First-principles data

| Formula | System | Method | Remark | VBO (VBM of Si minus VBM of amorphous SiO2) [eV] | E_CBM(a-SiO2) − E_CBM(Si) [eV] |
|---|---|---|---|---|---|
| a stack of SiO2 on Si(001) | interface 2 | DFT-HSE06 | one small model of the interface; this method missed its lab check | 3.86 | 2.48 |